Computed values

| crystal | system | functional | remark | result |
|---|---|---|---|---|
| non-crystalline Si3N4 with surface concentrations [NH2] = 4.3 nm⁻² and [NH] = 4.3 nm⁻² | etch step (*N)3Si(NH2) + HF(g) + NH3(g) → (*N)2SiF(NH2) + *NH + NH3(g) (HF breaking the Si-N back bond, with NH3 as the proton's relay), at the Si atom initially coordinated to four N atoms at 1.73, 1.73, 1.79 and 1.79 Å, breaking the 1.79 Å bond, 1.16 nm² supercell | r2SCAN+rVV10 | one patch of a glass that a learned potential made; one site of one small amorphous model; other bonds change too; the saddle covers only a later part of the step; the surface is metastable, as it has a lower form | vibrational zero-point correction to ΔE‡ with respect to the pre-reaction adsorption complex 0.01 eV; ZPE(TS) − ZPE(separated reactants) 0.17 eV |
| bare InAs(110) surface | reaction GeH4(g) → GeH3* + H* (dissociative adsorption; GeH3 goes to the In atom and H to the As atom) at two bonded surface atoms (bare In and bare As), 1.57 nm² surface cell | r2SCAN+rVV10 | - | ΔE_ZPE of the intrinsic activation barrier (adsorbed state → TS) -0.10 eV; ΔZPE of the transition state relative to the separated reactants -0.08 eV; ΔE_ZPE of adsorption, prior to reaction 0.02 eV; ZPE correction to the reaction energy, separated reactants → product 0.01 eV |
| uncovered TiN(100) surface | reaction SiHCl3 → SiHCl2* + Cl* (dissociative adsorption), 1.16 nm² surface cell | r2SCAN+rVV10 | - | ΔE_ZPE of the intrinsic activation barrier (adsorbed state → TS) -0.02 eV; ΔZPE of the transition state relative to the separated reactants 0.02 eV; ΔE_ZPE of adsorption, prior to reaction 0.03 eV; ZPE correction to the reaction energy, separated reactants → product 0.02 eV |
| amorphous Ta2O5 with 4.7 OH per nm² | reaction O-H* + O-AlMe2* → (O)2AlMe* + CH4 (later ligand exchange; following O-H* + AlMe3 → O-AlMe2* + CH4; the grafted Al is bonded to one O and one OH of the surface), 1.27 nm² cell | r2SCAN+rVV10 | one patch of a glass that a learned potential made | zero-point energy difference between transition state and initial state -0.09 eV; zero-point vibrational energy (ZPVE) correction to the reaction energy for forming the separated products -0.02 eV |
| H-Si(110) surface with each top Si atom singly terminated | etch step (*Si)(*SiH)2Si• + CF3I(g) → (*Si)(*SiH)2SiI + CF3(g) (the dangling bond taking I from CF3I), 1.25 nm² surface cell | r2SCAN+rVV10 | the saddle may be that of another motion | vibrational zero-point correction to ΔE‡ with respect to the pre-reaction adsorption complex 0.00 eV; ZPE(TS) − ZPE(separated reactants) 0.00 eV |
| α-cristobalite SiO2(101) with 4.9 single silanols per nm² | reaction O-Co(iPr-amd)* + H2O + H2O → O-Co(OH)* + HiPr-amd + H2O (co-reactant's ligand exchange; following O-H* + Co(iPr-amd)2 → O-Co(iPr-amd)* + HiPr-amd; the grafted Co is bonded to one O and one OH of the surface; iPr-amd = N,N'-diisopropylacetamidinato), 1.63 nm² cell | r2SCAN+rVV10 | the reference surface isn't in its lowest form; the reference surface relaxed to a lower form | ΔE_ZPE of the intrinsic activation barrier (adsorbed state → TS) -0.17 eV; ΔZPE of the transition state relative to the separated reactants 0.03 eV; zero-point correction to the co-adsorption energy of both molecules before reaction 0.21 eV; ZPE contribution to the overall reaction energy, with reactants and products both at infinite separation 0.09 eV |
| H-Ge(111) surface with each top Ge atom singly terminated | etch step (*Ge)SiH2Cl + HCl(g) → *GeH + SiH2Cl2(g) (HCl breaking the last Si-Ge back bond), 1.25 nm² surface cell | r2SCAN+rVV10 | - | vibrational zero-point correction to ΔE‡ with respect to the pre-reaction adsorption complex -0.03 eV; ZPE(TS) − ZPE(separated reactants) -0.01 eV; ΔZPE_ads (before reaction) 0.03 eV; zero-point vibrational energy (ZPVE) correction to the reaction energy, with reactants and products at infinite separation 0.05 eV |
| clean GaAs(111)B-2×2 | reaction Sb(CH3)3(g) → Sb(CH3)2* + CH3* (dissociative adsorption) at two atoms of one trimer (bare As and bare As), 1.66 nm² cell | r2SCAN+rVV10 | - | ΔE_ZPE of the intrinsic activation barrier (adsorbed state → TS) -0.08 eV; ΔZPE of the transition state relative to the separated reactants -0.06 eV; ΔE_ZPE of adsorption, prior to reaction 0.03 eV |
| bare Ru(10-10) | etch step HF(g) → F (on 1 Ru) + H (on 3 Ru) (HF breaking its H-F bond), 0.92 nm² cell | r2SCAN+rVV10 | r2SCAN+rVV10's magnetism here may be an artefact | change in zero-point energy from the adsorbed state to the transition state -0.17 eV |
| (100) surface of LiF | ligand transfer F* + Ti(NMe2)4 → NMe2* + TiF(NMe2)3, which hands NMe2 to a top Li atom (originally bonded to 5 F), 1.18 nm² surface cell | r2SCAN+rVV10 | crowded by its periodic images; the saddle may be that of another motion | change in zero-point energy from the adsorbed state to the transition state -0.02 eV; zero-point correction to the apparent activation barrier, measured from the separated reactants -0.03 eV |
| Cu(111) clean surface | reaction Ti(NMe2)3* → Ti(NMe2)2* + NMe2* (further dissociation; following Ti(NMe2)4 → Ti(NMe2)3* + NMe2*; the grafted Ti is bonded to three Cu of the surface), 0.88 nm² surface cell | r2SCAN+rVV10 | a structure isn't fully relaxed; the saddle may be that of another motion | zero-point energy difference between transition state and initial state -0.04 eV |
| bare rutile-phase SnO2(110) slab | ligand transfer O* + NbF5 → O-NbF4* + F*, which hands F to a top Sn atom (originally bonded to 5 O), 1.29 nm² surface cell | r2SCAN+rVV10 | sensitive to the slab's thickness; the saddle may be that of another motion | change in zero-point energy from the adsorbed state to the transition state -0.01 eV; zero-point correction to the apparent activation barrier, measured from the separated reactants 0.04 eV |
| Re(0001) with 3.8×10¹⁴ cm⁻² Br adsorbed on the terrace | etch step *ReBr3 + *Br → ReBr4(g) (the Re is an adatom, and takes Br from the terrace), 1.05 nm² surface cell | r2SCAN+rVV10 | a structure isn't fully relaxed; other bonds change too | ΔZPE‡ -0.01 eV |
| hydroxylated α-Al2O3(0001), with 15.3 bridging OH per nm² | reaction O-H* + Ge(NMe2)4 → O-Ge(NMe2)3* + HNMe2 (first ligand exchange), 1.37 nm² supercell | r2SCAN+rVV10 | - | ΔZPE‡ relative to the adsorbed pre-reaction complex 0.00 eV; zero-point energy of the transition state relative to that of the isolated reactants 0.03 eV; ΔE_ZPE for reactant adsorption before reaction 0.02 eV; ΔE_ZPE of reaction, separated products minus separated reactants -0.04 eV |
| fully H-terminated diamond(111) (1 ML, one H per top-layer C) | etch step (*C)3CH + HCl(g) → (*C)3CCl + H2(g) (HCl replacing H), 0.88 nm² surface cell | r2SCAN+rVV10 | the saddle may be that of another motion | vibrational zero-point correction to ΔE‡ with respect to the pre-reaction adsorption complex -0.18 eV; ZPE(TS) − ZPE(separated reactants) -0.18 eV |
| HfF4 (amorphous) | ligand transfer F* + SiHCl(CH3)2 → H* + SiFCl(CH3)2, which hands H to a top Hf atom (originally bonded to 6 F), 1.39 nm² surface cell | r2SCAN+rVV10 | one site of one small amorphous model | change in zero-point energy from the adsorbed state to the transition state 0.01 eV; zero-point correction to the apparent activation barrier, measured from the separated reactants 0.05 eV; zero-point vibrational energy correction to the adsorption energy before reaction 0.04 eV; ZPE(separated products) − ZPE(separated reactants) -0.03 eV |